formula	space group	theory	result
Cl9Li2PbRb3	P-3m1	r2SCAN+rVV10	average Bader charge of Rb 0.89 e; average Bader charge of Li 0.90 e; average Bader charge of Pb 1.76 e; average Bader charge of Cl -0.69 e
Sr3NiAg	C2/m	DFT-r2SCAN	μ0M 0.020 T; spin polarization at EF 9 %